{"formula": "CuSc4AlTe8", "sg": "P-42m", "xc": "hybrid DFT (HSE06)", "theoretical smallest direct gap [eV]": 1.600}
{"formula": "HfVW2O10", "sg": "Cm", "xc": "DFT-PBEsol", "density of states within about 0.4 eV of the Fermi level [states/eV per atom]": 0.214, "spin polarisation near the Fermi level [%]": 29.00, "largest spin moment on one atom [μB]": 0.406}
{"formula": "Mg2CdZnS4", "sg": "P3m1", "xc": "evGW@r²SCAN", "theoretical smallest direct gap [eV]": 3.695}
{"formula": "L12 FePt3", "xc": "DFT (LDA)", "remark": "not the ground state", "orbital moment of the most magnetic element [μB]": 0.114}
{"formula": "KAsHf2O6", "sg": "Amm2", "xc": "r²SCAN+rVV10", "theoretical band gap [eV]": 3.8}
{"formula": "FePtSb6", "sg": "C2/m", "xc": "PET-OMat-S (machine-learned potential)", "lowest optical phonon at the zone centre (negative if imaginary) [cm⁻¹]": 69.56}
{"formula": "Co2IrNi3Ga2", "sg": "P-4m2", "xc": "DFT-PBEsol", "theoretical band gap [eV]": 0.0}
{"formula": "Ge4Se5S", "sg": "C2/m", "xc": "MACE-MPA-0 (machine-learned potential)", "remark": "doubtful: it relaxed to a cell whose proportions differ from the given one's by over 8%", "volume [Å³ per atom]": 24}
{"formula": "CmPd3", "sg": "Pm-3m", "case": "under uniaxial strain of -1.5% in the [110] direction", "xc": "rVV10", "density of states within about 0.4 eV of the Fermi level [states/eV per atom]": 0.533, "largest spin moment on one atom [μB]": 6.607}
{"formula": "RuAg4Cu5", "sg": "P3m1", "xc": "PET-OMat-S (machine-learned potential)", "elastic constant C44 [GPa]": 27.62, "Poisson's ratio (Hill average)": 0.366, "longitudinal speed of sound in a polycrystal [km/s]": 4.245, "transverse speed of sound in a polycrystal [km/s]": 1.948, "elastic Debye temperature [K]": 268.0}
{"formula": "MgCd2Hg2S5", "sg": "R3m", "case": "at 2 GPa", "xc": "DFT (r2SCAN)", "change in volume [%]": -3.068}
{"formula": "Y2NiPdAs2", "sg": "Pmc2_1", "case": "under uniaxial strain of +1.6% in the [010] direction", "xc": "DFT (r2SCAN)", "volume [Å³ per atom]": 19}